Calculated properties

One H2 molecule in densified SiO2 glass was studied in transition-state theory on PBE0-D3(BJ) on r²SCAN+rVV10 geometries (remark: not checked against measurements; the glass is a bond-switching model; uncertain by an order of magnitude or more; a real film may be far more permeable), where its log10 of the permeability in mol/(m s Pa) (dilute gas, 25 °C, median over 5 cells) equals -26.5, its log10 of the permeability in mol/(m s Pa) (dilute gas, 200 °C, median over 5 cells) equals -21.5, its log10 of the permeability in mol/(m s Pa) (dilute gas, 400 °C, median over 5 cells) equals -19.0 and its log10 of the permeability in mol/(m s Pa) (dilute gas, 900 °C, median over 5 cells) equals -16.4.